Within PBEsol, NiAs-type MgTe (P6_3/mmc) (+1.5% biaxial strain parallel to (0001)) is found to have a directional harmonic mean hole mass ⟨1/m_h*⟩⁻¹ of 0.270 m_0, an elastic strain energy of 3.564 meV per atom and a mean in-plane normal stress in the tension-positive convention of 1.461 GPa.